InSbTeO6 (P312); DFT (LDA) (remark: doubtful: it relaxed to a cell whose proportions differ from the given one's by over 8%); lowest q = 0 optical phonon frequency ν_opt (minus sign if imaginary): 62.20 cm⁻¹
SnW3S7Se (P3m1); HSE06+D3(BJ) (remark: doubtful); calculated band gap E_g: 0.33 eV